Calculated properties

When a CuInP2S6-type monolayer of CuGaP2Se6 at the transition state of uniform reversal with its dipole opposite to the polar form's (up-polarized, external out-of-plane field D/ε0, positive upward, fixed geometry) is calculated with r2SCAN+rVV10 (remark: not checked against measurements), the energy relative to its polar form at 2 V/nm is 103.56 meV per 10-atom cell.